DFT results

Task: estimate the LDA result for PtTiAl3 (P3m1).
Answer: cell volume per atom 17 Å³ per atom

Task: estimate the r²SCAN result for C on the N site (CN) (next to 2 Al, 3 In and 1 Sc) in ScIn2AlN4 (P2/m) (substituted fraction x = 1/16) (remark: doubtful).
Answer: calculated widest DOS gap near the Fermi level E_F 1.364 eV

Q: What does GGA-PBEsol give for Cu on the Ti site (CuTi) in NiAs-type titanium(II) selenide (substituted fraction x = 1/18)?
A: The substitutional energy is 2.5 eV.

Task: estimate the GGA-PBEsol result for a neutral S vacancy (VS) (next to 1 Ta and 2 Zr) in ZrTa2MoS8 (Pmm2) (supercell size: 24 atoms, reference: pure elements) (remark: doubtful: it includes the strain energy of another functional's geometry).
Answer: ΔE_f 2.3 eV

Task: estimate the GGA-PBEsol result for a (0 1 0)-oriented surface of TiIn2 (Cmmm) (d_slab = 13.1 Å).
Answer: electronic density of states near the Fermi level (within about 0.2 eV) 0.517 states/eV per atom

Task: estimate the HSE12s result for Co5InRhNi (Pm).
Answer: total magnetic moment per atom 1.5 Bohr magnetons per atom

Task: estimate the r²SCAN result for ScCuGa2 (Cmcm).
Answer: unit-cell parameter a 4.102 Å, unit-cell parameter b 9.701 Å, cell length c 6.379 Å, density 6.488 g/cm³, avg. NN distance r_NN 2.574 Å and minimum distance between any two atoms 2.502 Å

Q: What does AM05 give for a neutral H interstitial (H_i) in La2TiIr4Ge3 (P-4m2) (supercell size: 30 atoms, reference: pure elements) (remark: doubtful: it includes the strain energy of another functional's geometry)?
A: The ΔE_f is -0.2 eV.